Computed values

| Compound | Symmetry | System | Theory | Remark | Result |
|---|---|---|---|---|---|
| InAl2N3 | Cmc21 | - | r²SCAN | - | electron effective mass m* 0.28 m₀ |
| SrZr3O6 | P4/mmm | - | GGA-PBEsol | - | density of states at the Fermi level 0.575 states/eV per atom |
| Ta4Si3Ge | Pmmm | - | rev-vdW-DF2 | - | near-Fermi-level density of states (DOS, window half-width ≈ 0.2 eV) 0.424 states/eV per atom |
| Ga2TeSe | - | 2D sheet, uniaxially strained by +2% along a shortest lattice vector, transverse dimensions unchanged | r²SCAN | - | computed lowest direct band-gap energy E_dir 1.554 eV |
| InAuO | Cmme | - | GGA-PBEsol | - | near-Fermi-level density of states (DOS, window half-width ≈ 0.2 eV) 0.095 states/eV per atom |
| Ga5AlN4P2 | P3m1 | -4.5% (0001) biaxial strain | r²SCAN | - | near-Fermi-level density of states (DOS, window half-width ≈ 0.4 eV) 0.098 states/eV per atom |
| InGaSe2 | P4/mmm | - | SevenNet-l3i5 (machine-learned potential) | - | bulk modulus K 47 GPa |
| In5NP3As | Cc | Cc order with 47% unlike pairs | GFN1-xTB (tight binding) | - | cell volume per atom 25 Å^3/atom |
| SiIn | Pm-3m | - | GGA-PBE | - | near-Fermi-level density of states (DOS, window half-width ≈ 0.2 eV) 0.514 states/eV per atom; mean Fermi velocity ⟨vF⟩ 12.95 10⁵ m/s; energy relative to the I-4m2 phase 70.20 meV atom⁻¹ |
| NbMo3N4 | C2/m | -1% (010) biaxial strain | GGA-PBE | - | maximum distance from Mo to its first-shell neighbors 2.208 Å; ε⊥ (normal to the (010) plane) 0.820 % |
| PbGe2SiO8 | C2 | +1% strain along the [100] axis, no transverse cell relaxation | revTPSS | - | computed energy band gap 1.8 eV |
| Bi2FeAlO6 | R3 | +2% (0001) biaxial strain | MACE-MPA-0 (machine-learned potential) | not the ground state | E_strained − E_unstrained 9.084 meV atom⁻¹; direction-averaged in-plane stress σip (positive for tension) 5.783 GPa |
| W3MoSe5Te3 | Pm | - | r²SCAN | - | computed lowest direct band-gap energy E_dir 0.814 eV |
| Bi3SbTe6 | R-3m | - | r2SCAN+rVV10 | doubtful: it includes the strain energy of another functional's geometry | ΔE vs. Pm order -0.249 meV atom⁻¹ |
| WMoN2 | Pmm2 | -1% (100) biaxial strain | optB86b-vdW | - | cell volume per atom 10 Å^3/atom |
| tungsten(IV) oxide (WO2) | P42/mnm | with the lattice vectors of CrO2 | GGA-PBEsol | - | computed energy band gap 0.0 eV |
| CuZnO2 | Ima2 | - | GGA-PBE | - | net magnetic moment μ 0.1 μB/atom |
| Co2ZnC | Fm-3m | - | GGA-PBE | - | near-Fermi-level density of states (DOS, window half-width ≈ 0.2 eV) 0.721 states/eV per atom; mean Fermi velocity ⟨vF⟩ 1.723 10⁵ m/s |
| HfCrO2 | P321 | - | GGA-PBEsol | - | near-Fermi-level density of states (DOS, window half-width ≈ 0.4 eV) 0.444 states/eV per atom; near-EF spin polarization 66.69 % |
| wurtzite InN | P63mc | +1.5% uniaxial strain along [1-100], other dimensions held | LDA | - | lowest zone-center optical phonon frequency (negative if imaginary) 85.53 1/cm |
| hafnium orthosilicate (HfSiO4) | I-4m2 | -0.75% (001) biaxial strain | GLLB-SC | - | computed lowest direct band-gap energy E_dir 6.948 eV |
| InGa3Se4 | P3m1 | -1.5% uniaxial strain parallel to [11-20] | PBE+D3(BJ) | - | cell volume per atom 25 Å^3/atom |
| Ag3Cu3Al2 | Pm | - | GGA-PBE | doubtful: it includes the strain energy of another functional's geometry | enthalpy of formation 0.0 eV/atom |
| Ni5AuZn6 | Pmmm | +1% uniaxial strain parallel to [100] | PET-OMat-S (machine-learned potential) | - | E_strained − E_unstrained 0.253 meV atom⁻¹; uniaxial stress (tension positive) 0.661 GPa |